Calculations on monoclinic Nd$_3$CuGa$_3$(20$\bar{1}$) surface (C2/m, No. 12) with r²SCAN (remark: on (20−1), C next to Nd, H to Ga and Nd) yield a DFT-r2SCAN reaction barrier for CH$_4$ dissociation from the adsorbed molecular precursor of 1.03 eV, an E$_a$(CH$_4$(g) dissociative adsorption, r2SCAN) of 0.847 eV, a DFT-r2SCAN energy of side-by-side CH$_4$ dissociation products of 0.11 eV and a transition-state energy E$_{TS}$ for dissociative adsorption of CH$_4$ (r²SCAN) of 0.85 eV.
Calculations on hexagonal YAg$_2$Zn$_3$(11$\bar{2}$0) surface (P6/mmm, No. 191) with r²SCAN (remark: on the YAg2Zn side of (11−20), C next to Y, H to Y and Zn) yield a DFT-r2SCAN reaction barrier for CH$_4$ dissociation from the adsorbed molecular precursor of 1.02 eV, an E$_a$(CH$_4$(g) dissociative adsorption, r2SCAN) of 0.728 eV, a DFT-r2SCAN energy of side-by-side CH$_4$ dissociation products of -0.29 eV and a transition-state energy E$_{TS}$ for dissociative adsorption of CH$_4$ (r²SCAN) of 0.73 eV.
With r²SCAN, we obtain for the (01-12) surface of Hf8C5 (R-3m) (remark: on the Hf2C side of (01−12), next to Hf) a DFT-r2SCAN reaction barrier for CH$_4$ dissociation from the adsorbed molecular precursor of 0.65 eV, an E$_a$(CH$_4$(g) dissociative adsorption, r2SCAN) of 0.529 eV, a DFT-r2SCAN energy of side-by-side CH$_4$ dissociation products of -1.20 eV and a transition-state energy E$_{TS}$ for dissociative adsorption of CH$_4$ (r²SCAN) of 0.53 eV.
Calculations on monoclinic Cu$_2$CdSiSe$_3$S(010) surface (Cm, No. 8) with r²SCAN (remark: on (010), next to Cu) yield a DFT-r2SCAN reaction barrier for CH$_4$ dissociation from the adsorbed molecular precursor of 1.74 eV, an E$_a$(CH$_4$(g) dissociative adsorption, r2SCAN) of 1.598 eV and a transition-state energy E$_{TS}$ for dissociative adsorption of CH$_4$ (r²SCAN) of 1.60 eV.
With r²SCAN, we obtain for the (100) surface of PbLa3I3 (I4132) (remark: on (100), C next to La, H to La and Pb) a DFT-r2SCAN reaction barrier for CH$_4$ dissociation from the adsorbed molecular precursor of 1.37 eV, an E$_a$(CH$_4$(g) dissociative adsorption, r2SCAN) of 1.172 eV and a transition-state energy E$_{TS}$ for dissociative adsorption of CH$_4$ (r²SCAN) of 1.17 eV.
Calculations on trigonal Fe$_7$Ni$_2$(01$\bar{1}$3) surface (P$\bar{3}$m1, No. 164) with r²SCAN (remark: on (01−13), next to Fe) yield a DFT-r2SCAN reaction barrier for CH$_4$ dissociation from the adsorbed molecular precursor of 0.98 eV, an E$_a$(CH$_4$(g) dissociative adsorption, r2SCAN) of 0.923 eV and a transition-state energy E$_{TS}$ for dissociative adsorption of CH$_4$ (r²SCAN) of 0.92 eV.
With r²SCAN, we obtain for the (210) surface of YPtZn (Pnma) (remark: on (210), C next to Y, H to Pt and Y) a DFT-r2SCAN reaction barrier for CH$_4$ dissociation from the adsorbed molecular precursor of 1.21 eV, an E$_a$(CH$_4$(g) dissociative adsorption, r2SCAN) of 0.964 eV and a transition-state energy E$_{TS}$ for dissociative adsorption of CH$_4$ (r²SCAN) of 0.96 eV.
Calculations on chalcopyrite AgGaSe$_2$(110) surface (I$\bar{4}$2d, No. 122) with r²SCAN (remark: on (110), C next to Ga, H to Ga and Se) yield a DFT-r2SCAN reaction barrier for CH$_4$ dissociation from the adsorbed molecular precursor of 1.85 eV, an E$_a$(CH$_4$(g) dissociative adsorption, r2SCAN) of 1.764 eV and a transition-state energy E$_{TS}$ for dissociative adsorption of CH$_4$ (r²SCAN) of 1.76 eV.
With r²SCAN, we obtain for orthorhombic CaTi$_2$N$_3$(010) surface (Immm, No. 71) (remark: on (010), C next to Ca, H to Ca and N) a DFT-r2SCAN reaction barrier for CH$_4$ dissociation from the adsorbed molecular precursor of 1.09 eV, an E$_a$(CH$_4$(g) dissociative adsorption, r2SCAN) of 0.935 eV and a transition-state energy E$_{TS}$ for dissociative adsorption of CH$_4$ (r²SCAN) of 0.93 eV.